Computed values

With HSE06, we obtain for PdAu4SnAs2 (Immm) a volume of 19.2 Å³/atom.
Calculations on cubic ZnPbSi (F-43m, cubic) with WC yield a volume of 23.1 Å³/atom.
With SevenNet-l3i5 (machine-learned potential), we obtain for tetragonal Nb2Mo3WCr2N4 (I4mm, tetragonal) a volume of 12.0 Å³/atom.
Calculations on monoclinic MgCu2SiSe3Te (Cm, monoclinic) with HSE06 yield a volume of 23.6 Å³/atom.